Calculated properties

Within r²SCAN on r²SCAN+rVV10 geometries, a surface Mo atom (bonded to O and 10 Mo, and to Cl of the adsorbate; 1.1 Å below the adsorbate-free surface's top heavy atom; one of 3 alike) beside intact adsorbed TiCl4 on (110) surface of molybdenum with a 2×1 superstructure of oxygen in threefold hollows at half-monolayer coverage (coverage 0.89 × 10¹⁴ cm⁻²) (remark: partly dissociated, with a bond stretched by over 18%; at best metastable, as a reacted form is lower) is found to have an atoms-in-molecules (AIM) charge on Mo in the ground state of 0.43 e, a final-state Bader charge of Mo, including the core-hole charge of 0.00 e and a highest minus lowest initial-state Mo 3d5/2 core-level shift (CLS) among like atoms of 0.17 eV.